Computed values

r²SCAN+rVV10 predicts that a trigonal BaMg2As2(0001)/tetragonal MgF2(100) junction has a work of separation of 0.53 J/m², a shortest distance across of 2.01 Å and an interface dipole of -0.42 eV. r²SCAN+rVV10 predicts that a Ni(001)/CaSnO3(001) (orthorhombic perovskite type) stack has a spacing of 1.11 Å. r2SCAN meta-GGA predicts that Si0.5Ge0.5 on (110) Si with P substitution for either Ge or Si at the interface (0.6×10¹⁴ per cm²) (remark: the alloy is an ordered stand-in) has a segregation energy (from the interior of Si) of -0.01 eV and a segregation energy (from the interior of Si0.5Ge0.5) of 0.02 eV. r²SCAN+rVV10 gives Fm-3m YSe(100) on Fm-3m LaP(100) a shortest distance across of 2.83 Å and an interface dipole of -0.71 eV. r²SCAN+rVV10 gives a cubic LaPd3(100)/orthorhombic Rb2S5(001) junction (remark: this method failed a lab check: work of separation) a work of separation of 2.56 J/m². r²SCAN+rVV10 predicts that a cubic MgAl2O4(110)/tetragonal AlGaAs2(112) [zincblende (110)] junction has a work of separation of 1.39 J/m², a shortest distance across of 1.80 Å and an interface dipole of -1.37 eV. r2SCAN meta-GGA gives 4H-SiC(000-1) with an Y overlayer an interface energy of 0.15 J/m². HSE06 + SOC gives the GaAs1−xSbx (x = 0.5)–CdS1−xSex (x = 0.125) heterointerface (substrate: InP(110)) a hole barrier from the first layer into the second of 1.695 eV, a calculated first layer's gap of 0.726 eV and a calculated second layer's gap of 1.971 eV. r²SCAN+rVV10 predicts that a trigonal Ag2F(01-11)/triclinic Te3SeO8(001) junction (remark: this method failed a lab check: work of separation) has a work of separation of 0.46 J/m². a dielectric-dependent hybrid + SOC predicts that the SrHfxSn1−xO3 (x = 0.5)–SrZrO3 heterointerface (substrate: SrZrO3(001)) (remark: this method failed a lab check: barrier for electrons) has an electron barrier from the first layer into the second of -0.531 eV. r²SCAN+rVV10 gives a hexagonal MoC(11-20)/rhombohedral La4Ti3O12(0001) junction a shortest distance across of 2.11 Å and an interface dipole of 2.13 eV. HSE06 + SOC gives the AlAs1−xPx (x = 0.1875)–Si1−xGex (x = 0.96875) heterointerface (substrate: Ge(110)) (remark: this method failed a lab check: barrier for electrons) an electron barrier from the first layer into the second of 0.065 eV.